Computed values

When Sr2RhPuO6 (space group P21/c) is calculated with r2SCAN shifted to the HSE06 gap, the refractive index nearly perpendicular to (100) at a wavelength of 589 nm is 3.04, the index of refraction at 589 nm for light polarized 6° from the c-axis is 3.10 and the refractive index n_b at 589 nm is 3.16.

We ran DFT-r2SCAN on VFeCoIr (space group Pmmm) and found that its plasma frequency is 4.83 eV, its √⟨v_F²⟩ is 3.89 ×10⁵ m/s, its resistivity–mean free path product (ρλ) is 9.10 ×10⁻¹⁶ Ω m², its minimum unscreened plasma frequency is 4.30 eV, its largest principal plasma frequency is 5.32 eV and its ρλ product along the best axis is 7.35 ×10⁻¹⁶ Ω m².